DFT results

Formula  Space group  Functional  Result
Mg$_6$MnFeO$_8$  #123  r2SCAN meta-GGA  average spin moment per Mn atom including induced moments 4.88 Bohr magnetons; average spin moment per Fe atom including induced moments 3.88 Bohr magnetons
Mg$_2$Pt$_5$Sn  #55  r2SCAN meta-GGA  formation enthalpy -0.75 eV atom⁻¹
Sc3IrPd2Al3  P-62m  r2SCAN meta-GGA  number of 3p electrons per aluminum atom in filled states 2.4; centroid of the occupied Al 3p PDOS (E$_F$ = 0) -3.12 eV
ThVB$_4$  #65  r2SCAN meta-GGA  elastic constant C$_{11}$ 442 GPa; elastic constant C$_{12}$ 77.3 GPa; elastic constant C$_{13}$ 120 GPa; elastic constant C$_{22}$ 457 GPa; elastic constant C$_{23}$ 112 GPa; elastic constant C$_{33}$ 377 GPa
AlB2-type scandium diboride  -  r2SCAN meta-GGA  ε$_1$ at 633 nm 8.5; Im(ε) at 633 nm 7.4
orthorhombic ferric molybdate  -  r2SCAN+U  average atomic basin volume of iron from Bader analysis 7.5 Å3; average atomic basin volume of molybdenum from Bader analysis 11.4 Å3; average atomic basin volume of oxygen from Bader analysis 17.7 Å3
FrCuAu2S2  C2/m  r2SCAN+rVV10  density of states effective mass for electrons 0.41 m0; conduction-band effective DOS at room temperature 6.7e+18 cm^-3; energy separation to the next conduction band 1.18 eV; m$_h$* 0.59 m0; valence-band density-of-states effective mass 0.65 m0; valence band effective density of states N$_v$ at room temperature 1.3e+19 cm^-3
HfCoSi  #63  r2SCAN meta-GGA  volume-normalized absorption cross section of a small nanosphere in water (400–700 nm) 16 μm²/μm³; volume-normalized absorption cross section of a small nanosphere in water (700–1350 nm) 5.3 μm²/μm³
RbCuThSe3  Cmcm  r2SCAN+rVV10  energy offset between the first and second valence bands 0.05 eV
Ag$_4$MnTe$_4$  #121  r2SCAN+rVV10  logarithmic derivative of the magnetic moment with respect to volume 0.20; bulk modulus −V(∂P/∂V) 44.6 GPa
Sr$_2$Ag$_2$RuO$_6$  #12  r2SCAN meta-GGA  nearest-neighbour bond length d(Ru–O) 1.86 Å; nearest-neighbour bond length d(Ag–O) 2.05 Å; nearest-neighbour bond length d(Sr–O) 2.49 Å
Sc$_5$HfAs$_6$  #12  r2SCAN meta-GGA  reflectance at a wavelength of 450 nm 41 %; reflectance at a wavelength of 550 nm 42 %; reflectance at a wavelength of 633 nm 40 %; reflectance at a wavelength of 650 nm 40 %